According to ωB97X-D3(BJ), the transition state for the gas-phase ligand-exchange reaction CoCl2 + Si2H6 → CoHCl + SiH3SiH2Cl (quartet surface) has a Mayer bond order of the additional Co–H bond between the two reactants of 0.24, an overall charge on the first reactant's atoms by Hirshfeld (stockholder) partitioning of -0.11 e and an α minus β electron population on the first reactant's atoms of 2.80.